Q: What does harmonic transition-state theory on rev-vdW-DF2 give for the reaction AlH2(acac)* → AlH2* + acac* on Al/Cu-terminated η2-CuAl(001) (axes b < c < a) (acac: acetylacetonate) (remark: this method missed its lab check on barriers; no saddle was found on the path)?
A: The log10 of the forward rate constant in s⁻¹ (200 °C) is 1.2, the log10 of the forward rate constant in s⁻¹ (300 °C) is 3.9, the log10 of the forward rate constant in s⁻¹ (400 °C) is 5.8, the log10 of the backward rate constant in s⁻¹ (300 °C, per site at unit coverages) is 9.7 and the log10 of the reaction probability per collision from the gas (300 °C) is 0.0.

Task: estimate the harmonic transition-state theory on optB88-vdW//rev-vdW-DF2 result for the reaction cyclo[CH2CH2CH2CH2CH2]* → cyclo[CH2CH2CH2CH2CH]* + H* on Al/Cu-terminated θ-CuAl2(101) (remark: the same calculation in rev-vdW-DF2 missed its lab check on barriers).
Answer: log10 of the forward rate constant in s⁻¹ (200 °C) -3.3, log10 of the forward rate constant in s⁻¹ (300 °C) -0.6, log10 of the forward rate constant in s⁻¹ (400 °C) 1.2, log10 of the backward rate constant in s⁻¹ (300 °C, per site at unit coverages) 1.3 and log10 of the reaction probability per collision from the gas (300 °C) -12.4

Q: What does harmonic transition-state theory on rev-vdW-DF2 give for the reaction Ni(Cp)* → Ni* + (Cp)* on Ni/Si-terminated NiSi(111) precovered with 10.4 O per nm² (simulation cell of 1.16 nm² in the surface plane) (remark: this method missed its lab check on clean surfaces' barriers; the surface itself rearranges; the layer rearranges into a lower form than its reference; an adsorbed state may be short-lived; the layer has a lower arrangement that the search missed; the saddle has no imaginary mode on a rigid slab; counts from the reactant's rearranged layer; the top may be too high, as its layer is in a higher form than the reactant's; the search may have missed a lower arrangement of the layer; may include a further rebuilding of the surface)?
A: The log10 of the forward rate constant in s⁻¹ (200 °C) is 10.1, the log10 of the forward rate constant in s⁻¹ (300 °C) is 10.5 and the log10 of the forward rate constant in s⁻¹ (400 °C) is 10.8.

Q: What does harmonic transition-state theory on rev-vdW-DF2 give for the reaction (CH3)2NNH2* → CH3N(CH2)NH2* + H* on Rh(111) precovered with 1.9 acac per nm² (1.57 nm² cell, acac: acetylacetonate) (remark: this method missed its lab check on clean surfaces' barriers; the barrier may be too high, as the path starts above the reactants' lowest state; may be too fast, as any rise to the separated fragments isn't counted)?
A: The log10 of the forward rate constant in s⁻¹ (200 °C) is 6.4, the log10 of the forward rate constant in s⁻¹ (300 °C) is 7.6 and the log10 of the forward rate constant in s⁻¹ (400 °C) is 8.5.